Task: estimate the PBEsol result for atomic site-swapping disorder in dizirconium silicide (Zr2Si) (space group I4/mcm, no. 140) (long-range order parameter 0.74, where 1 is ordered and 0 random).
Answer: typical distance from Si to the nearest Si 2.58 Å, typical distance from Si to the nearest Zr 2.73 Å and typical distance from Zr to the nearest Zr 2.94 Å